Calculated properties

[r2SCAN] ScZr2Cu3 in Cmmm: average Bader volume of Sc = 11.2 Å^3, average Bader volume of Zr = 16.1 Å^3, average Bader volume of Cu = 19.9 Å^3
[r2SCAN] Ni4Ca2As3P in #115: average Bader volume of Ca = 12.7 Å^3, average Bader volume of Ni = 13.4 Å^3, average Bader volume of As = 20.2 Å^3, average Bader volume of P = 17.8 Å^3
[r2SCAN+U] InPtFeO6 in #102: average Bader volume of Fe = 7.7 Å^3, average Bader volume of Pt = 11.4 Å^3, average Bader volume of In = 11.3 Å^3, average Bader volume of O = 12.1 Å^3
[r2SCAN] Zr2O in #162: average Bader volume of Zr = 18.6 Å^3, average Bader volume of O = 10.5 Å^3
[r2SCAN] Sn4IrRh3Sr2 in #115: average Bader volume of Sr = 18.7 Å^3, average Bader volume of Rh = 23.8 Å^3, average Bader volume of Ir = 25.5 Å^3, average Bader volume of Sn = 21.8 Å^3
[r2SCAN+rVV10] FeRb2Se2 in #72: average Bader volume of Rb = 29.6 Å^3, average Bader volume of Fe = 13.7 Å^3, average Bader volume of Se = 41.2 Å^3
[r2SCAN] CaP2O6 in Cc: average Bader volume of Ca = 12.3 Å^3, average Bader volume of P = 2.8 Å^3, average Bader volume of O = 16.2 Å^3
[r2SCAN+rVV10] PaInNaCl6 in #163: average Bader volume of Na = 9.1 Å^3, average Bader volume of In = 31.1 Å^3, average Bader volume of Pa = 19.7 Å^3, average Bader volume of Cl = 35.7 Å^3
[r2SCAN] Rh2Ni2Ti3 in #12: average Bader volume of Ti = 9.7 Å^3, average Bader volume of Ni = 14.3 Å^3, average Bader volume of Rh = 18.9 Å^3
[r2SCAN+rVV10] GeNb4Te4 in #55: average Bader volume of Ge = 15.8 Å^3, average Bader volume of Nb = 15.6 Å^3, average Bader volume of Te = 40.2 Å^3
[r2SCAN+rVV10] PaCr2Se6 in #12: average Bader volume of Cr = 10.9 Å^3, average Bader volume of Pa = 19.5 Å^3, average Bader volume of Se = 29.4 Å^3
[r2SCAN+U] CaMo3O13P3 in #11: average Bader volume of Ca = 13.1 Å^3, average Bader volume of Mo = 13.5 Å^3, average Bader volume of P = 2.8 Å^3, average Bader volume of O = 15.2 Å^3